Simulation summary

Compound  Space group  Case  Theory  Remark  Result  experiment
α-tantalum(111) surface  -  thickness t = 12.5 Å  DFT (LDA)  -  vacuum work function 4.14 eV  work function = 4 eV (single crystal, (111) face, linear temperature fit extrapolated to 0 K, thermionic emission)
monoclinic VTaO5(010) surface  P21/m  thickness t = 5.6 Å  rSCAN  -  CBM depth below vacuum 4.94 eV  -
tetragonal ordered Zr0.2Ti0.8N  I4/m  neutral point defect V_{Ti}, 30-atom simulation cell  DFT (LDA)  -  electronic density of states near the Fermi level (within about 0.4 eV) 0.330 states/eV per atom  -
HfZrN2  P-6m2  -  DFT (LDA)  -  electronic density of states near the Fermi level (within about 0.4 eV) 0.243 states/eV per atom  -
alpha-VSr2O4  -  -  DFT-PBE  -  ΔEf -2.76 eV/atom  -
GeCrTe3  R-3  sheet, 1 layer  r²SCAN+D3(BJ)  -  largest atomic spin magnetic moment 3.318 μB  -
orthorhombic ordered PtGe0.5Si0.5(100) surface  Pmma  thickness t = 5.0 Å  DFT-PBE  -  surface formation energy 0.57 J/m2  -
InAlAsSb  R3m  (11-20) surface, 4.4 Å film  hybrid DFT (HSE06)  -  IP 5.58 eV  -
zinc-blende aluminum phosphide  -  -  GW (G₀W₀@PBE)  -  computed band gap Eg 2.28 eV  band gap = 2.5 eV (300 K)
monoclinic Mo2W2Ta2As5P  Cm  -  DFT (r2SCAN)  -  computed band gap Eg 0.00 eV  -
Sc2O3  R-3c  (0001) surface, 4.7 Å film  DFT-PBEsol  -  IP 3.97 eV  -
ThCr2Si2-type Co2LaP2(101) surface  -  thickness t = 3.5 Å  DFT-PBE  -  vacuum work function 4.16 eV  -
rhombohedral ordered Si0.5Sn0.5(0001) surface  R-3m  13.7 Å slab, dangling bonds saturated with H  DFT-PBEsol  -  CBM depth below vacuum 3.96 eV  -
hexagonal CaKCO3F(11-20) surface  P-6m2  thickness t = 12.9 Å  DFT-PBE  -  surface formation energy 0.42 J/m2  -
hexagonal tantalum digermanide(0001) surface  P6222  thickness t = 6.8 Å  rSCAN  doubtful: it includes the strain energy of another functional's geometry  surface formation energy 1.88 J/m2  -
2H-molybdenum diselenide  P63/mmc  neutral point defect Li_{i}, selenium-rich, 24 atoms/cell  DFT (LDA)  doubtful: it includes the strain energy of another functional's geometry  formation enthalpy -0.38 eV  -
monoclinic ordered MoS0.5Se1.5  P21/m  sheet, 1L nanosheet  vdW-DF  -  computed band gap Eg 1.58 eV  -
rhombohedral Zr2CN  R-3m  -  DFT-PBE  -  electronic density of states near the Fermi level (within about 0.2 eV) 0.249 states/eV per atom; average electron speed at the Fermi level 8.252 10⁵ m/s  -
cubic In2RuLi  Fm-3m  point defect Ge_{In}, substituted fraction x = 1/16  DFT-PBE  -  electronic density of states near the Fermi level (within about 0.4 eV) 0.492 states/eV per atom  -
triclinic Al2Ga2PAs3  P1  neutral point defect Ga_{As} (site 3 of 3), 32-atom simulation cell  PBE+D3  -  largest atomic spin magnetic moment 0.012 μB  -
Hf3S4Se2  -  sheet  hybrid DFT (HSE06)  -  CBM depth below vacuum 4.79 eV  -
trigonal Bi5SbSe3Te3  P3m1  -  GFN1-xTB (tight binding)  -  elastic constant C44 17.52 GPa; νH 0.399  -
L10 MnGa  P4/mmm  (110) surface, 3.8 Å film  DFT-PBE  -  vacuum work function 4.34 eV  -
trigonal Bi2Se  P-3m1  -  DFT-PBEsol  -  cell length a 4.168 Å; length of lattice vector c 23.98 Å  -
orthorhombic MoTi(100) surface  Cmmm  thickness t = 11.1 Å  LDA (VWN)  -  electronic density of states near the Fermi level (within about 0.2 eV) 1.370 states/eV per atom  -
monoclinic ordered Si0.875Ge0.125  Cm  neutral point defect V_{Si} (site 7 of 7), germanium-rich, 32 atoms/cell  PET-OMat-S (machine-learned potential)  doubtful: the cell, or its vacuum, may be too small for this result  formation enthalpy 2.88 eV  -
rhombohedral chromium(III) telluride  R-3  neutral point defect V_{Cr} (7-fold site), tellurium-rich, 30 atoms/cell  MACE-MPA-0 (machine-learned potential)  -  formation enthalpy 0.54 eV  -
tetragonal γ-lithium aluminate  -  -  DFT (r2SCAN)  -  me* 0.48 m_e  -
orthorhombic ordered Mg0.5Zn0.5O(100) surface  Pmmn  thickness t = 7.6 Å  MACE-MPA-0 (machine-learned potential)  -  surface formation energy 1.71 J/m2  -
BN  F-43m  (110) surface, 3.8 Å film  HSE06@PBE  -  IP 7.15 eV  -
rutile VO2  P42/mnm  (100) surface, 6.8 Å film  DFT (r2SCAN)  -  vacuum work function 5.96 eV  VO2 (P21/c): work function = 4.81 eV
trigonal ordered CdS0.5Se0.5  P3m1  neutral point defect V_{Se} (site 2 of 2), 32-atom supercell, referenced to the pure elements  DFT-PBEsol  -  formation enthalpy 2.71 eV  -